First-principles data

## alpha-Al2O3 (R-3c), Zr on Al's site, net spin 1 μB at charge 0 and 2 μB at charge -1
r²SCAN results
remark: this method missed its lab check
(0/−) acceptor level above the valence band: 6.55 eV
(0/−) acceptor level below the conduction band: 0.60 eV

## gaseous YCl3(OH2), name: aquatrichloroyttrium
binary-encounter-Bethe (BEB) theory on G0W0 levels//ωB97X-D3(BJ) results
remark: not checked against measurements
maximum total electron ionization cross section σ_max: 17.3 Å²
electron energy at the ionization cross section maximum: 70 eV

## splitting of surface-bound CH3CH2I into surface-bound C2H5 and one I adatom on Mo(110) with C6H5C2H5 preadsorbed at an areal density of 1.7 nm⁻², 1.75 nm² cell, PhEt: ethylbenzene
rev-vdW-DF2 results
remark: this method missed its lab check on clean surfaces' barriers; a structure isn't fully relaxed; the search may have missed a lower arrangement of the layer
Ea from the adsorbed reactant: 0.30 eV
reverse Ea relative to isolated adsorbed products: 2.35 eV

## V_O near the a-SiO2/β-Ga2O3(010) interface, 0.4 Å into the amorphous SiO2 from interface 1, at a site bonded to 2 Ga + 1 Si
TASK results
remark: one site in one model; shallow levels aren't counted
preferred charge state for Fermi level at VBM (β-Ga2O3): 2 e
most stable charge state q with Fermi level at the conduction-band minimum of β-Ga2O3: 0.00 e

## amorphous InZnO_x (In/Zn = 1/5), Zn atom (with a share of the trapped electrons; neighbours O at 1.96, 1.96 and 2.13 Å; nearest metal In at 2.61 Å; 4.0 Å from the defect) at interstitial H (charge -1; as a hydroxyl; nearest metals Zn at 2.3 Å, Zn at 2.3 Å, Zn at 2.5 Å, Zn at 2.5 Å and In at 2.6 Å)
LAK ΔSCF on r²SCAN geometries results
remark: not checked against measurements; a learned potential made the glass; it may ionize in a larger cell; metals trap two of the electrons, and in HSE06 such forms are almost never as stable as charge +1; without the cell's charged background, about 0.2 eV higher per unit of positive charge
Zn 2p XPS binding energy shift vs. the mean over Zn atoms in the defect-free film: 0.04 eV

## hydroxylated (101) face of α-cristobalite SiO2 with 4.9 OH nm⁻² present as single silanols, band of the bend of OH bonded to Sn (mixed with the bend of OH bonded to Si; one mode per cell) at the reacting site after the step Sn-O-H* + HfCl4 → Sn-O-HfCl3* + HCl (earlier: SnCl4 binds at O-H and loses Cl as HCl, then H2O replaces the grafted group's Cl with OH, releasing HCl (three times)), 1.6 nm² cell
r²SCAN+rVV10 results
remark: such values missed their lab check in r2SCAN+rVV10; the product may have lower forms
harmonic wavenumber: 884 cm-1

## V_As–H complex near the interface of Al2O3 with Ga-terminated GaAs(001), 1.7 Å into the GaAs from interface 1, the upper cation-terminated (001) face of GaAs against Al2O3
HISS results
remark: one site in one model; a metastable level in HSE06; the passivant doesn't stay bonded at the defect; includes a wider rearrangement of the stack; its depth differs with its charge; the same calculation in HSE06 missed its lab check
ε(+4/+3) − E_VBM, GaAs: 0.50 eV
ε(+2/+1) − E_VBM, GaAs: 0.76 eV
ε(+1/0) − E_VBM, GaAs: 0.35 eV

## monoclinic HfO2 (P21/c, #14), nitrogen–strontium defect pair (N_O–Sr_Hf), charge +2, spin 1/2, on the O site with 3 Hf at a mean 2.08 Å, about C1 symmetry, nucleus: Hf with 7 O at 2.02 to 2.24 Å and 1 N at 2.56 Å, 2.56 Å from the atom with the most spin
PBEsol on HSE06 geometries results
remark: the isotropic part lacks core polarization
¹⁷⁷Hf isotropic hyperfine parameter a_iso: 18.0 MHz
dipolar ¹⁷⁷Hf hyperfine coupling constant T (A∥ = a_iso + 2T): 1.06 MHz

## neutral complex [Sr(C2H3O2)(OH)(H2O)6] in water, distorted capped square antiprismatic, singlet, ligand bound by 2 carboxyl O; ligand, in any protonation state: acetate
ωB97M-V/SMD//B3LYP-D4 with no outer waters results
E(HOMO): -10.053 eV
E_LUMO (possibly a diffuse state): 0.434 eV
solvation free energy (continuum model): -153.2 kJ/mol
molecular dipole moment: 8.55 D

## a free-standing (110) film of 8 cation layers cut from monoclinic (P21/c) Hf0.5Zr0.5O2, Hf and Zr in alternate planes, with 1 NH3 taken up on each face per 38 Å² cell
LDA on r²SCAN+rVV10 geometries results
remark: not checked against measurements
surface formation energy (mean of both faces, relative to the crystal and free NH3 at 0 K): 0.88 J/m^2
formation energy relative to monoclinic P21/c bulk and gas-phase NH3 at 0 K: 261.8 meV per cation
energy of the parent bulk crystal relative to the bulk monoclinic (P21/c) phase: 0.3 meV per cation
adsorption energy per NH3 relative to the bare film (negative if favorable): -1.816 eV

## IrO2 (P42/mnm), Ca on Ir's site
r²SCAN results
net Bader charge of calcium: 1.58 e
magnetic moment on the Ca atom: 0 μB
relaxation volume: 8.7 Å3
shortest Ca-O interatomic distance: 2.12 Å

## subsurface interstitial P under the Al-terminated Al3Ti(110) surface, 1.4 P atoms/nm², most stable site 2.15 to 5 Å deep
RPBE on rescaled rev-vdW-DF2 geometries results
remark: the same calculation in rev-vdW-DF2 missed its lab check on pure metals; metastable, as a structure with a displaced host atom lies over 1 eV lower
energy of absorption per P atom from PH3 gas with release of 3/2 H2 gas (negative if exothermic): 1.47 eV
ΔE vs. P(ads): 2.16 eV

## the gas-phase protolysis Ga(C2H5)(CH3O)2 + CH3OH → Ga(CH3O)3 + C2H6
ωB97M-V//ωB97X-D3(BJ) results
enthalpy of reaction at 298 K: -55.0 kJ/mol
ΔrG(100 °C, 1 bar): -50.6 kJ/mol
ΔrG(200 °C, 1 bar): -49.1 kJ/mol
ΔrG(300 °C, 1 bar): -47.4 kJ/mol
ΔrG(400 °C, 1 bar): -45.6 kJ/mol

## ordered In0.25Al0.75P (P-43m, #215), interstitial ruthenium (Ru_i), an ordered alloy
G0W0@r²SCAN + r²SCAN relaxation energies results
remark: a lower state may be missing; less sure for a partly filled d or f shell; a charge may not be stable; the host's gap may be too narrow; not converged with the cell's size; not checked against measurements
(−/2−) double acceptor level above the valence band: 2.29 eV

## Ru(0001) (clean surface), Co atom (bonded to 10 C) of intact adsorbed CoCp2, coverage 0.99 per nm²
r²SCAN on r²SCAN+rVV10 geometries results
remark: may be in another magnetic state
Bader charge on Co in the ground state: 0.71 e
q_Bader(Co) with the core hole (hole charge included): 0.55 e
Bader electrons gained by the adsorbate upon core-hole creation (overestimates the charge transfer): 1.10

## β-Si3N4(10-10) with 4.5 NH2/nm² and 4.5 NH/nm², band of the antisymmetric N-H stretch of weakly hydrogen-bonded NH2 bonded to Si (one mode per cell) at the reacting site after the step N-H* + Hf(NMe2)4 → N-Hf(NMe2)3* + HNMe2, 1.3 nm² cell
r²SCAN+rVV10 results
remark: the product may have lower forms
average length of the stretching bonds: 1.016 Å
longitudinal interatomic force constant (Cartesian IFC) of the bond: 39.8 eV/Å²
hydrogen-bonding distance r(H···N): 2.22 Å

## CH3OH on acac-precovered Ir(111) (1.9 acac/nm²), 1.61 nm² cell, acac: acetylacetonate
rev-vdW-DF2 results
shortest O–Ir bond length between adsorbate and surface: 2.25 Å
d(C–H) in the adsorbate: 1.10 Å
d(C–O) in the adsorbate: 1.44 Å
d(O–H) in the adsorbate: 1.02 Å

## Cl grain-boundary diffusion in fcc Ag along the Σ5 (210)[001] symmetric tilt boundary
GGA-PBEsol results
remark: the same calculation in r2SCAN missed its lab check
energy of substitutional Cl above the most favourable Cl configuration there: 0.00 eV
relative energy of the substitutional Cl–vacancy pair on Ag sites, referenced to the most stable Cl state there: 0.13 eV
relative energy of the Cl interstitial or interstitialcy, referenced to the most stable Cl state there: 0.37 eV

## wurtzite ZnO, clean (10-10) surface, ordered monolayer of the carboxylic acid C7HF5O2 (R-COOH → RCOO* + H*, R = pentafluorophenyl, H* on a surface anion), 3.98 molecules per nm², 2 per cell
rev-vdW-DF2 results
remark: this kind of calculation missed its lab check; such changes were mostly too negative
coating-induced work function change Δφ from the vacuum level shift under flat-band conditions: 0.74 eV

## 4H-SiC (P63mc), Cl on C's site next to Ti on Si's site, 4H polytype, charge -1, spin 1, on the quasi-cubic site of C and the quasi-cubic site of Si, about Cs symmetry, nucleus: Si with 4 C at 1.81 to 1.91 Å, 3.17 Å from the atom with the most spin, mean of 2 alike
r²SCAN on HSE06 geometries results
remark: the isotropic part lacks core polarization
Si-29 contact hyperfine constant: -9.78 MHz
²⁹Si dipolar hyperfine coupling T (A∥ = a_iso + 2T): -0.53 MHz

## an O vacancy near the interface of orthorhombic Hf0.5Zr0.5O2(100) on amorphous Al2O3, 0.1 Å into the orthorhombic Hf0.5Zr0.5O2 from interface 2, at a site bonded to 1 Al + 1 Hf + 1 Zr
HSE results
remark: one site in one model; a metastable level; this method missed its lab check
thermodynamic transition level ε(+1/0) relative to the valence band maximum of amorphous Al2O3: 3.48 eV
E_CBM(a-Al2O3) − ε(+1/0): 1.95 eV

## AlN (aluminum nitride), boron–magnesium defect pair (B_Al–Mg_Al), charge +1, spin 1, about Cs symmetry, nucleus: Al with 4 N at 1.87 to 1.91 Å, 5.88 Å from the atom with the most spin, mean of 2 alike
PBEsol on HSE06 geometries results
quadrupole coupling constant CQ(²⁷Al): 4.44 MHz
N↑ − N↓ in the atom's Voronoi cell: -0.001 electrons

## diamond-cubic Ge (Fd-3m), In on Ge's site next to a vacancy of Ge, at the measured lattice, charge -2, spin 1/2, about C2h symmetry, nucleus: In with 6 Ge at 2.83 to 2.86 Å, part of the defect, 2.85 Å from the atom with the most spin
HSE results
remark: probably depends on the cell's size; sensitive to the k-mesh; the isotropic part lacks core polarization
A(¹¹⁵In) principal value (smallest in magnitude): -265 MHz
principal ¹¹⁵In hyperfine coupling constant of intermediate magnitude: -270 MHz
largest-magnitude principal value of the ¹¹⁵In hyperfine tensor: -274 MHz

## gas-phase oxidative addition of SiH2Cl2 to IrH(PF3)3 to form IrH(SiH2Cl)Cl(PF3)3
ωB97M-V//ωB97X-D3(BJ) results
remark: this method missed its lab check on activation energies
enthalpic barrier at 298 K from infinitely separated reactants along the singlet reaction path: 12.0 kJ/mol

## zero-bias junction of FE HfO2(001) (Pca2_1) with C-terminated TiC(111) on both sides, 8 cation planes thick, rock-salt TiC strained to fit the film, single domain, polarization counted from cubic fluorite, at the interface that the polarization points away from
r²SCAN+rVV10 results
remark: not checked against measurements; an electrode reconstructed; an interface reacted
area-normalised count of contacts from film oxygen to electrode carbon: 2.5 per nm²
shortest O(film)–C(electrode) distance: 1.38 Å
average O–C contact length (O in the film, C in the electrode): 1.39 Å
area-normalised count of contacts from film oxygen to electrode titanium: 17.8 per nm²
shortest O(film)–Ti(electrode) distance: 2.00 Å
average O–Ti contact length (O in the film, Ti in the electrode): 2.11 Å

## hafnon (HfSiO4), beryllium at the hafnium position (Be_Hf), in the growth that favours it most, with chemical potentials relative to the elements of -4.91 eV for Be and -9.45 eV for Hf
r²SCAN with HSE06 band edges + a polaron self-interaction correction results
remark: not checked against measurements
E_f(q = -1, EF = E_VBM): 7.39 eV

## splitting of the Si–N linkage of Si(NH2)F2-NHSiH3 (a molecular model of silicon nitride) by a pair of HF molecules in aqueous media, 3 further explicit waters, etchant at 1 mol/L, its parts already together, associative path
LC-ωPBE-D3(BJ)/SMD//B3LYP-D4 results
remark: this method missed its lab check
free energy of the product complex with respect to the isolated reactants at 25 °C: -117.9 kJ/mol

## Si2N2O (Cmc21, #36), boron–oxygen defect pair (B_Si–O_N), charge -1, spin 1/2, about C1 symmetry, nucleus: Si with 1 O at 1.65 Å and 3 N at 1.69 to 1.75 Å, 3.07 Å from the atom with the most spin
HSE results
remark: this charge is never the stable one; the isotropic part lacks core polarization
Si-29 contact hyperfine constant: -179 MHz
²⁹Si dipolar hyperfine coupling T (A∥ = a_iso + 2T): -6.49 MHz

## reaction Co(iPr-dad)2* → Co(CH3CH(CH3)NCHCNCH(CH3)CH3)(iPr-dad)* + H* on Co/Si-terminated CoSi(100) precovered with 1.9 N(CH3)2 per nm², 1.56 nm² cell, iPr-dad: 1,4-diisopropyl-1,4-diazabutadiene
r²SCAN+rVV10//rev-vdW-DF2 results
remark: the same calculation in rev-vdW-DF2 missed its lab check on clean surfaces' barriers; the energy of spin polarization is rev-vdW-DF2's; the slab's lower magnetic state isn't used
Ea from the adsorbed reactant: 0.80 eV
change in apparent activation energy relative to the clean surface, both measured from the gas phase: 0.52 eV

## a-InGaZnO4, one N2 molecule, at one cell's bottleneck, in a ring of 4 In, 2 Zn and 6 O atoms, centred 1.84 Å from the nearest atom of the undisturbed glass, closest contact N to Zn 2.06 Å, at the transition state
r²SCAN+rVV10 results
remark: a learned potential made the glass; bonds of the glass change; a lower path may be missing
Bader charge q_mol of the molecule: -0.16 e
guest molecule bond length: 1.118 Å
Δr_max of the host atoms: 1.12 Å
glass-network distortion energy ΔE_dist: 2.77 eV

## Si–Si bond scission by HF2⁻ in water for the silicon model cluster Si(SiH3)F2–SiH3, 4 further explicit waters, etchant at 1 mol/L, associative path
ωB97M-V/SMD//B3LYP-D4 results
remark: this method missed its lab check; no saddle was found, so a constrained structure stands in for it
activation free energy from the separated reactants to the first transition state (Si–F bond formation) at 25 °C: 34.7 kJ/mol

## gas-phase dissociation NbCl4(OSiMe3)⁻ → NbCl3(OSiMe3)⁻ + Cl
ωB97M-V//ωB97X-D3(BJ) results
remark: not checked against measurements
energy change on dissociation at 0 K: 4.06 eV